Computed values

We ran DFT-HSE06 on a Ga vacancy near the interface between Al2SiO5 and GaN(0001) (4.1 Å into the GaN from interface 2, the N face, (000-1), of GaN against Al2SiO5, at a site bonded to 4 N) (remark: one site in one model; the defect moves or rebonds away from this site; includes a wider rearrangement of the stack; not converged with the cell's size; an unsure charge correction; this method missed its lab check) and found that its Hubbard U of the defect level, U_eff, with q = +3 as the middle charge state is 0.55 eV.
We ran r2SCAN+rVV10 on the H interstitial near the amorphous HfO2/monolayer WSe2 interface (0.3 Å into the monolayer WSe2 from interface 2, bonded to 1 O at charge +1, bonded to 1 Se at charge -1) (remark: one site in one model; includes a wider rearrangement of the stack; the defect moves or rebonds away from this site; its depth differs with its charge; the same calculation in HSE06 missed its lab check) and found that its Hubbard U of the defect level, U_eff, with q = 0 as the middle charge state is -2.16 eV.
We ran TASK on interstitial O near the interface of amorphous HfO2 on amorphous Al2O3 (1.7 Å into the amorphous Al2O3 from interface 1, bonded to 2 Al + 1 Hf at charge +2, bonded to 3 Al at charge -2) (remark: one site in one model; includes a wider rearrangement of the stack; its depth differs with its charge; the same calculation in HSE06 missed its lab check) and found that its Hubbard U of the defect level, U_eff, with q = -1 as the middle charge state is -0.58 eV.
We ran DFT-r2SCAN on a single O vacancy near where noncrystalline Al2O3 meets the (11-20) face of ZnO (0.6 Å into the ZnO from interface 2, at a site bonded to 1 Al + 3 Zn) (remark: one site in one model; the same calculation in HSE06 missed its lab check) and found that its Hubbard U of the defect level, U_eff, with q = +1 as the middle charge state is -0.41 eV.
We ran HISS on an interstitial O defect in the near-interface region of a SiO2/4H-SiC(11-20) stack (3.5 Å into the amorphous SiO2 from interface 1, bonded to 1 O + 1 Si at charge +1, bonded to 2 Si at charge -2) (remark: one site in one model; the defect moves or rebonds away from this site; not converged with the cell's size; its depth differs with its charge; the same calculation in HSE06 missed its lab check) and found that its Hubbard U of the defect level, U_eff, with q = -1 as the middle charge state is -0.86 eV.
We ran DFT-r2SCAN on interstitial O atom in the vicinity of the a-Al2O3/a-SiO2 interface (2.6 Å into the amorphous Al2O3 from interface 1, bonded to 1 Al + 1 Si at charge +1, bonded to 1 Al + 1 Si at charge -2) (remark: one site in one model; includes a wider rearrangement of the stack; the defect moves or rebonds away from this site; not converged with the cell's size; an unsure charge correction; its depth differs with its charge; the same calculation in HSE06 missed its lab check) and found that its Hubbard U of the defect level, U_eff, with q = -1 as the middle charge state is 0.72 eV.
We ran TASK on interstitial N atom in the vicinity of the a-SiO2/a-InGaZnO4 interface (1.8 Å into the amorphous InGaZnO4 from interface 2, bonded to 1 Ga + 2 O at charge +3, bonded to 1 In + 1 O + 1 Si + 1 Zn at charge -1) (remark: one site in one model; not converged with the cell's size; the same calculation in HSE06 missed its lab check) and found that its Hubbard U of the defect level, U_eff, with q = +2 as the middle charge state is -0.46 eV and its Hubbard U of the defect level, U_eff, with q = +1 as the middle charge state is 1.26 eV.
When an O vacancy near the o-HfO2(100)/a-SiO2 interface (5.7 Å into the orthorhombic HfO2 from interface 2, at a site bonded to 3 Hf) is calculated with DFT-r2SCAN (remark: one site in one model; the same calculation in HSE06 missed its lab check), the Hubbard U of the defect level, U_eff, with q = 0 as the middle charge state is 1.14 eV and the Hubbard U of the defect level, U_eff, with q = -1 as the middle charge state is 0.00 eV.
When vacant Ga site near the interface of pseudomorphic Al0.25Ga0.75N on GaN(0001) (3.5 Å into the Al0.25Ga0.75N from interface 2, the N face, (000-1), of GaN against Al0.25Ga0.75N, at a site bonded to 4 N) is calculated with DFT-r2SCAN (remark: one site in one model; the defect moves or rebonds away from this site; includes a wider rearrangement of the stack; a broken-symmetry spin state; the same calculation in HSE06 missed its lab check), the Hubbard U of the defect level, U_eff, with q = +2 as the middle charge state is -0.80 eV and the Hubbard U of the defect level, U_eff, with q = +1 as the middle charge state is 0.40 eV.
We ran DFT-r2SCAN on In on Al's site near the interface of Al2O3 on As-terminated In0.5Ga0.5As(001) (0.2 Å into the amorphous Al2O3 from interface 1, the upper As-terminated (001) face of In0.5Ga0.5As against Al2O3, at a site bonded to 1 As + 4 O) (remark: one site in one model; includes a wider rearrangement of the stack; not converged with the cell's size; the same calculation in HSE06 missed its lab check) and found that its Hubbard U of the defect level, U_eff, with q = -1 as the middle charge state is 0.22 eV.
When interstitial H near the interface of pseudomorphic Si on Si0.75Ge0.25(001) (4.1 Å into the Si0.75Ge0.25 from interface 1, bonded to 2 Si at charge +1, bonded to 1 Si at charge -1) is calculated with DFT-HSE06 (remark: one site in one model; this method missed its lab check), the Hubbard U of the defect level, U_eff, with q = 0 as the middle charge state is -0.38 eV.
We ran HISS on a Si vacancy near the interface of a HfO2/SiO2 stack on Si(110) (2.8 Å into the Si from interface 1, the upper (110) face of Si against SiO2, at a site bonded to 4 Si) (remark: one site in one model; includes a wider rearrangement of the stack; the same calculation in HSE06 missed its lab check) and found that its Hubbard U of the defect level, U_eff, with q = 0 as the middle charge state is 1.84 eV.
When interstitial hydrogen near the HfO2/Si(001) heterointerface (7.9 Å into the Si from interface 2, the lower (001) face of Si against HfO2, bonded to 2 Si at charge +1, bonded to 1 Si at charge -1) is calculated with HISS (remark: one site in one model; its depth differs with its charge; the same calculation in HSE06 missed its lab check), the Hubbard U of the defect level, U_eff, with q = 0 as the middle charge state is -0.09 eV.
When self-trapped holes (a peroxide at charge +2) in amorphous In-Zn oxide (In:Zn = 5:1) (on atoms within a few Å of an O site at the top of the valence band, originally bonded to In at 2.16 Å, In at 2.16 Å, In at 2.25 Å, In at 2.49 Å) is calculated with DD-PBE0 (remark: a learned potential made the glass; not checked against measurements, and a related check on crystals missed; a single hole may be bound too weakly; one site in one model), the U_eff is -0.51 eV.
When a Ga vacancy near the interface between HfO2 and GaN(0001) (4.2 Å into the GaN from interface 2, the N face, (000-1), of GaN against HfO2, at a site bonded to 4 N) is calculated with TASK (remark: one site in one model; the defect moves or rebonds away from this site; the same calculation in HSE06 missed its lab check), the Hubbard U of the defect level, U_eff, with q = +1 as the middle charge state is -0.56 eV and the Hubbard U of the defect level, U_eff, with q = 0 as the middle charge state is 0.80 eV.
We ran TASK on a vacant N site near the interface of SiO2 on Si3N4 (1.1 Å into the amorphous SiO2 from interface 1, at a site bonded to 3 Si) (remark: one site in one model; the defect moves or rebonds away from this site; its rebonding leaves an atom further out short of a bond; not converged with the cell's size; the same calculation in HSE06 missed its lab check) and found that its Hubbard U of the defect level, U_eff, with q = 0 as the middle charge state is 1.27 eV.
When a Ge vacancy near the GeO2/Ge(001) interface (0.9 Å into the Ge from interface 1, at a site bonded to 2 Ge + 2 O) is calculated with HISS (remark: one site in one model; includes a wider rearrangement of the stack; the carrier is trapped on other atoms nearby; not converged with the cell's size; the same calculation in HSE06 missed its lab check), the Hubbard U of the defect level, U_eff, with q = -2 as the middle charge state is 0.58 eV.
When O_i defect in amorphous In-Ga oxide, cation ratio In:Ga = 3:1 (at a site where it rests at charge 0 as a peroxide ion, with O bonded to In at 2.09 Å, In at 2.23 Å, and O bonded to In at 2.20 Å, In at 2.22 Å) is calculated with DD-PBE0 (remark: a learned potential made the glass; not checked against measurements, and a related check on crystals missed; a single hole may be bound too weakly; one site in one model), the U_eff is -0.95 eV.
We ran HISS on an O vacancy near the o-Hf0.5Zr0.5O2(100)/a-Al2O3 interface (0.1 Å into the amorphous Al2O3 from interface 2, at a site bonded to 2 Al + 1 Hf + 1 Zr) (remark: one site in one model; a lower structure may be missing; the same calculation in HSE06 missed its lab check) and found that its Hubbard U of the defect level, U_eff, with q = +1 as the middle charge state is -0.33 eV.
When O interstitial near the o-Hf0.5Zr0.5O2(100)/a-SiO2 interface (0.1 Å into the orthorhombic Hf0.5Zr0.5O2 from interface 1, bonded to 2 Hf + 1 Zr at charge +1, bonded to 1 Hf + 1 Si + 1 Zr at charge -2) is calculated with DFT-HSE06 (remark: one site in one model; the defect moves or rebonds away from this site; this method missed its lab check), the Hubbard U of the defect level, U_eff, with q = 0 as the middle charge state is 0.94 eV and the Hubbard U of the defect level, U_eff, with q = -1 as the middle charge state is -1.18 eV.
We ran DFT-r2SCAN on an In vacancy near the interface of pseudomorphic In0.5Ga0.5As on InP(001) (0.8 Å into the InP from interface 1, at a site bonded to 2 As + 2 P) (remark: one site in one model; a broken-symmetry spin state; the same calculation in HSE06 missed its lab check) and found that its Hubbard U of the defect level, U_eff, with q = -2 as the middle charge state is 0.42 eV.
We ran TASK on S-on-O substitution near the interface between an amorphous HfO2 overlayer and a WS2 monolayer (1.3 Å into the amorphous HfO2 from interface 1, at a site bonded to 3 Hf) (remark: one site in one model; includes a wider rearrangement of the stack; the same calculation in HSE06 missed its lab check) and found that its Hubbard U of the defect level, U_eff, with q = +1 as the middle charge state is -0.50 eV.
When a near-interfacial germanium vacancy in a SiO2/Si0.75Ge0.25 heterostructure ((001) orientation, Si0.75Ge0.25 strained to match Si) (4.7 Å into the Si0.75Ge0.25 from interface 2, at a site bonded to 1 Ge + 3 Si) is calculated with DFT-r2SCAN (remark: one site in one model; a nearby site is lower; a lower state of another sort isn't counted; the defect moves or rebonds away from this site; not converged with the cell's size; the same calculation in HSE06 missed its lab check), the Hubbard U of the defect level, U_eff, with q = 0 as the middle charge state is 0.25 eV and the Hubbard U of the defect level, U_eff, with q = -1 as the middle charge state is 0.52 eV.
We ran DD-PBE0 on self-trapped holes (a peroxide at charge +2) in amorphous In-Ga-Zn oxide (In:Ga:Zn = 2:1:2) (on atoms within a few Å of an O site at the top of the valence band, originally bonded to Zn at 1.91 Å, Zn at 1.95 Å, In at 2.04 Å, Zn at 2.22 Å) (remark: a learned potential made the glass; not checked against measurements, and a related check on crystals missed; a single hole may be bound too weakly; one site in one model) and found that its U_eff is -0.66 eV.
When interstitial O atom in the vicinity of the a-Al2O3/a-In3GaZn2O8 interface (1.5 Å into the amorphous Al2O3 from interface 2, bonded to 2 O at charge +2, bonded to 2 Al + 1 Ga at charge -2) is calculated with TASK (remark: one site in one model; not converged with the cell's size; its depth differs with its charge; the same calculation in HSE06 missed its lab check), the Hubbard U of the defect level, U_eff, with q = +1 as the middle charge state is 0.69 eV.
When interstitial O atom in the vicinity of the a-HfO2/a-InGa3Zn2O8 interface (0.7 Å into the amorphous HfO2 from interface 1, bonded to 1 O at charge +2, bonded to 2 Hf + 2 Zn at charge -2) is calculated with DFT-HSE06 (remark: one site in one model; includes a wider rearrangement of the stack; not converged with the cell's size; its depth differs with its charge; this method missed its lab check), the Hubbard U of the defect level, U_eff, with q = +1 as the middle charge state is 0.05 eV and the Hubbard U of the defect level, U_eff, with q = 0 as the middle charge state is 0.96 eV.
When a Si-site vacancy close to the SiO2/Si0.5Ge0.5(001) interface with relaxed Si0.5Ge0.5 (4.9 Å into the Si0.5Ge0.5 from interface 2, at a site bonded to 2 Ge + 2 Si) is calculated with DFT-r2SCAN (remark: one site in one model; a nearby site is lower; a lower state of another sort isn't counted; not converged with the cell's size; the same calculation in HSE06 missed its lab check), the Hubbard U of the defect level, U_eff, with q = 0 as the middle charge state is 0.64 eV.
We ran DFT-HSE06 on a near-interface oxygen vacancy in the Al2O3/In-terminated InP(001) stack (0.1 Å into the amorphous Al2O3 from interface 1, the upper cation-terminated (001) face of InP against Al2O3, at a site bonded to 1 Al + 2 In) (remark: one site in one model; includes a wider rearrangement of the stack; not converged with the cell's size; a lower structure may be missing; this method missed its lab check) and found that its Hubbard U of the defect level, U_eff, with q = +1 as the middle charge state is -0.36 eV.
When V_O defect in the interface region of a-La2O3 on a-SiO2 (3.1 Å into the amorphous La2O3 from interface 1, at a site bonded to 4 La) is calculated with DFT-r2SCAN (remark: one site in one model; a charge may be bound only by the small cell; the same calculation in HSE06 missed its lab check), the Hubbard U of the defect level, U_eff, with q = 0 as the middle charge state is 0.26 eV.
We ran DFT-r2SCAN on nitrogen incorporated in place of oxygen in an amorphous Ga-Zn-O network (Ga-to-Zn ratio of 2 to 1) (at an O site originally bonded to Ga at 1.83 Å, Ga at 1.84 Å, Zn at 2.02 Å) (remark: a learned potential made the glass; not checked against measurements, and a related check on crystals missed; a single hole may be bound too weakly; one site in one model) and found that its U_eff is 1.43 eV.
We ran DD-PBE0 on substitutional N at the O site in amorphous InGaZnO4 quenched at 270 K/ps (mean over sites) (remark: a learned potential made the glass; not checked against measurements, and a related check on crystals missed; a single hole may be bound too weakly) and found that its U_eff is -0.12 eV.
When a single O vacancy near where noncrystalline Al2O3 meets the (001) face of SnO (2.6 Å into the amorphous Al2O3 from interface 2, at a site bonded to 3 Al) is calculated with r2SCAN+rVV10 (remark: one site in one model; a lower structure may be missing; the same calculation in HSE06 missed its lab check), the Hubbard U of the defect level, U_eff, with q = +1 as the middle charge state is -0.59 eV.